First-principles data

compound; case; functional; remark; result
amorphous InGaZnO4 with 6.9 OH/nm²; band of the O-H stretch of weakly hydrogen-bonded OH bonded to two Zn (one mode per cell) at the reacting site before the step O-H* + O-MoO2Cl* → (O)2MoO2* + HCl (earlier: MoO2Cl2 binds at O-H and loses Cl as HCl), computational cell 1.2 nm² in area; rev-vdW-DF2; "not checked against measurements; one small patch, and a learned potential made the glass"; infrared intensity (per cell, field normal to the surface) 33 km/mol
Si(110) with adsorbed H covering the rest of the surface; "band of the bend of SiH bonded to three Si (the lower in wavenumber of 2 such; 2 modes per cell) at the reacting site after the step Ge2H6(g) → GeH3* + GeH3* (at two bonded surface atoms (bare Ge and bare Ge)), computational cell 1.3 nm² in area"; r2SCAN+rVV10; "not checked against measurements; the product may have lower forms"; infrared intensity (per cell, field normal to the surface) 0.9 km/mol
4H-SiC(0001) with one Si–H bond at every outermost Si atom; "band of the antisymmetric deformation of CH3 bonded to N (mixed with the umbrella of CH3 bonded to N; 12 modes per cell) at the reacting site after the step Si-H* + Hf(NMe2)4 → Si-Hf(NMe2)3* + HNMe2, computational cell 1.0 nm² in area"; r2SCAN+rVV10; "not checked against measurements; the product may have lower forms"; infrared intensity (per cell, field normal to the surface) 20 km/mol
amorphous Al2O3 with 7.2 OH/nm²; "band of the O-H stretch of hydrogen-bonded OH bonded to two Al (the higher in wavenumber of 2 such; one mode per cell) at the reacting site after the step O-H* + HfCl4 → O-HfCl3* + HCl, computational cell 1.1 nm² in area"; rev-vdW-DF2; "not checked against measurements; one small patch, and a learned potential made the glass; other bonds also changed, which the equation doesn't show; the product may have lower forms"; infrared intensity (per cell, field normal to the surface) 69 km/mol
Ge(100)-(2×1) with the dangling bond of each dimer atom saturated by H; "band of the Ge-N stretch of N bonded to two C and Ge (mixed with the symmetric N-C stretch of CH3 bonded to N; one mode per cell) at the reacting site after the step Ge-H* + SiMe3(NMe2) → Ge-NMe2* + SiHMe3, computational cell 1.3 nm² in area"; r2SCAN+rVV10; "not checked against measurements; the product may have lower forms"; infrared intensity (per cell, field normal to the surface) 6.9 km/mol
bare (0001)-oriented Ru; "band of the symmetric Ru-Al stretch of Al bonded to C, O and three Ru (mixed with the skeletal bend at Al bonded to C, O and three Ru; motion of the slab's own bonds; one mode per cell) at the reacting site after the step AlMe2(OiPr) → AlMe(OiPr)* + Me*, computational cell 1.0 nm² in area"; r2SCAN+rVV10; "not checked against measurements; the product may have lower forms"; infrared intensity (per cell, field normal to the surface) 5.7 km/mol
α-cristobalite SiO2(101) with 4.9 single silanols per nm²; "band of the O-H stretch of OH bonded to Hf (the highest in wavenumber of 3 such; one mode per cell) at the reacting site before the step Hf-O-H* + GaMe3 → Hf-O-GaMe2* + CH4 (earlier: HfCl4 binds at O-H and loses Cl as HCl, then H2O replaces the grafted group's Cl with OH, releasing HCl (three times)), 1.6 nm² cell"; rev-vdW-DF2; not checked against measurements; infrared intensity (per cell, field normal to the surface) 99 km/mol
β-Si3N4(0001) with 6.0 NH2 and 6.0 NH per nm²; band of the N-H stretch of hydrogen-bonded NH2 bonded to Hf and Si (one mode per cell) at the reacting site before the step N-H* + N-HfCl3* → (N)2HfCl2* + HCl (earlier: HfCl4 binds at N-H and loses Cl as HCl), 1.5 nm² cell; PBEsol; "not checked against measurements; rough, from few k-points"; infrared intensity (per cell, summed over both in-plane directions) 180 km/mol
bare (111)-oriented Rh; "band of the C-C stretch of CH bonded to two C and Rh (mixed with the skeletal bend at Rh bonded to two C and 9 Rh; the 2nd highest in wavenumber of 3 such; one mode per cell) at the reacting site after the step RuCp2 → Ru(C5H5)* + C5H5*, computational cell 1.0 nm² in area"; r2SCAN+rVV10; "not checked against measurements; the product may have lower forms"; infrared intensity (per cell, field normal to the surface) 0.7 km/mol
bare (110)-oriented Mo; "band of the umbrella of CH3 bonded to Mo and Si (mixed with the antisymmetric deformation of CH3 bonded to Mo and Si; 3 modes per cell) at the reacting site before the step Cl* + SiMe3* → SiMe3Cl (earlier: SiMe3Cl dissociates at its bond to Cl), computational cell 1.1 nm² in area"; rev-vdW-DF2; not checked against measurements; infrared intensity (per cell, field normal to the surface) 2.2 km/mol
hydroxylated m-HfO2(-111) surface (OH coverage: 2.3 nm⁻² terminal, 2.3 nm⁻² bridging); band of the Hf-O stretch of O bonded to three Hf and Si (one mode per cell) at the reacting site after the step O-H* + Si(nPr)Cl3 → O-Si(nPr)Cl2* + HCl, computational cell 1.3 nm² in area; rev-vdW-DF2; "not checked against measurements; the product may have lower forms; less sure, as it couples to atoms that were held"; infrared intensity (per cell, field normal to the surface) 0.0 km/mol
Si0.5Ge0.5(100), with OH on each dimer's Si and H on its Ge, on alternate sides of the row; "band of the torsion of CH3 bonded to N (mixed with the skeletal bend at Hf bonded to three N and O; 2 modes per cell) at the reacting site after the step O-H* + Hf(NMe2)4 → O-Hf(NMe2)3* + HNMe2, 1.2 nm² cell"; PBEsol; "not checked against measurements; one random arrangement of the alloy; the product may have lower forms"; infrared intensity (per cell, field normal to the surface) 0.8 km/mol
bare TiN(100); "band of the N-Si stretch of Si bonded to three C and N (mixed with the Ti-N stretch of N bonded to Si and five Ti; motion of the slab's own bonds; one mode per cell) at the reacting site after the step SiMe3Cl → SiMe3* + Cl*, 1.2 nm² cell"; rev-vdW-DF2; "not checked against measurements; the product may have lower forms"; infrared intensity (per cell, field normal to the surface) 10 km/mol
one-third dissociated H2S monolayer on zinc-blende ZnS(110) (one molecule per surface Zn, fragments SH and H); band of the umbrella of CH3 bonded to Si (3 modes per cell) at the reacting site after the step S-H* + SiMe3(NMe2) → S-SiMe3* + HNMe2, computational cell 1.2 nm² in area; PBEsol; "not checked against measurements; the product may have lower forms; rough, from few k-points"; infrared intensity (per cell, summed over both in-plane directions) 46 km/mol
bare (111)-oriented Ir; band of the C-H stretch of CH bonded to two C, Ir and Pt (2 modes per cell) at the reacting site after the step Pt(MeCp)Me3 → C9H15Pt* + H* (Pt(MeCp)Me3 dissociates at a C-H bond of the ring's methyl), computational cell 1.0 nm² in area; r2SCAN+rVV10; "not checked against measurements; the product may have lower forms"; infrared intensity (per cell, field normal to the surface) 0.4 km/mol
diamond C(111):H surface (one H per top-layer C); "band of the antisymmetric C-H stretch of CH3 bonded to N (the higher in wavenumber of 2 such; 3 modes per cell) at the reacting site after the step C-H* + Hf(NMe2)4 → C-Hf(NMe2)3* + HNMe2, computational cell 0.9 nm² in area"; PBEsol; "not checked against measurements; the product may have lower forms"; infrared intensity (per cell, field normal to the surface) 7.1 km/mol